DFT results

Q: What does r2SCAN+rVV10 give for the band of the antisymmetric Ti-O stretch of OH bonded to three Ti (mixed with the antisymmetric Ti-O stretch of O bonded to Mo and three Ti; 5 modes per cell) at the reacting site after the step O-H* + MoO2Cl2 → O-MoO2Cl* + HCl on TiN(111) capped by a complete O layer occupying the sites the next N layer would take, one O in three bearing H (0.9 nm² supercell) (remark: an idealized termination; the product may have lower forms; less sure, as it couples to atoms that were held)?
A: The contribution of the assigned motion to the band is 76 %.

Task: estimate the r2SCAN+rVV10 result for the band of the rock of CH3 bonded to Si (mixed with the antisymmetric Si-C stretch of CH3 bonded to Si; bend of SH bonded to Ge; the 2nd highest in wavenumber of 3 such; 2 modes per cell) at the reacting site after the step S-H* + SiMe3(NMe2) → S-SiMe3* + HNMe2 on 2×1-reconstructed (100) face of germanium with each row consisting of identically oriented SH–Ge–Ge–H dimers (1.3 nm² supercell) (remark: the product may have lower forms).
Answer: contribution of the assigned motion to the band 44 %

Task: estimate the r2SCAN+rVV10 result for the band of the bend of OH bonded to Si (mixed with the C-C stretch of CH3 bonded to C; rock of CH3 bonded to C; 2 modes per cell) at the reacting site after the step O-SiMe3* + AlMe2(OiPr) → O-AlMe(OiPr)* + SiMe4 (earlier: SiMe3(NMe2) binds at O-H and loses NMe2 as HNMe2) on OH-terminated α-cristobalite SiO2(101) with 4.9 single Si-OH groups per nm² (1.6 nm² supercell) (remark: the product may have lower forms).
Answer: contribution of the assigned motion to the band 43 %

Task: estimate the r2SCAN+rVV10 result for the band of the rock of CH3 bonded to N (mixed with the antisymmetric Hf-N stretch of N bonded to two C and Hf; the 4th highest in wavenumber of 4 such; 3 modes per cell) at the reacting site after the step C-H* + Hf(NMe2)4 → C-Hf(NMe2)3* + HNMe2 on diamond (111) face with all top-layer carbon atoms singly terminated by hydrogen (0.9 nm² supercell) (remark: the product may have lower forms).
Answer: contribution of the assigned motion to the band 42 %

Q: What does r2SCAN+rVV10 give for the band of the bend of OH bonded to two Ir (mixed with the bend of CH bonded to two C and Ru; the lower in wavenumber of 2 such; one mode per cell) at the reacting site after the step RuCp2 → C10H9Ru* + H* (RuCp2 dissociates at a C-H bond of a ring) on Ir(111), with a quarter layer of O in fcc hollows (2×2) (1.0 nm² cell) (remark: the product may have lower forms)?
A: The contribution of the assigned motion to the band is 58 %.

Q: What does r2SCAN+rVV10 give for the band of the skeletal bend at C bonded to O, two Ru and W (mixed with the skeletal bend at C bonded to O and W; skeletal bend at W bonded to five C and four Ru; the highest in wavenumber of 3 such; one mode per cell) at the reacting site after the step W(CO)6 → W(CO)5* + CO* on Ru(0001) with no preadsorbed species (1.0 nm² supercell) (remark: the product may have lower forms)?
A: The contribution of the assigned motion to the band is 29 %.

Q: What does r2SCAN+rVV10 give for the band of the skeletal bend at Mo bonded to Cl and four O (mixed with the skeletal bend at Hf bonded to seven O; one mode per cell) at the reacting site after the step O-H* + MoO2Cl2 → O-MoO2Cl* + HCl on hydroxylated monoclinic HfO2(-111), with 2.3 terminal OH and 2.3 bridging OH per nm² (1.3 nm² cell) (remark: the product may have lower forms; less sure, as it couples to atoms that were held)?
A: The contribution of the assigned motion to the band is 55 %.

Task: estimate the r2SCAN+rVV10 result for the band of the Al-O stretch of OH bonded to two Al (one mode per cell) at the reacting site after the step O-H* + SiMe2(NMe2)2 → O-SiMe2(NMe2)* + HNMe2 on hydroxylated α-Al2O3(0001) slab bearing 15.3 bridging OH per square nanometer of surface (1.4 nm² supercell) (remark: the product may have lower forms; less sure, as it couples to atoms that were held).
Answer: contribution of the assigned motion to the band 61 %